DFT results

Task: estimate the derived from G₀W₀@r²SCAN result for ordered GeTe₀.₅Se₀.₅ [R3m] (gap: G0W0, wavelength: 1064, thickness: 500).
Answer: theoretical fundamental band gap from G₀W₀ 0.60 eV

Task: estimate the G₀W₀@r²SCAN result for NaScS2 [R-3m].
Answer: theoretical fundamental band gap from G₀W₀ 3.45 eV

Task: estimate the derived from G₀W₀@r²SCAN result for NbTeI [R3m] (gap: G0W0, wavelength: 1064, thickness: 500).
Answer: theoretical fundamental band gap from G₀W₀ 0.80 eV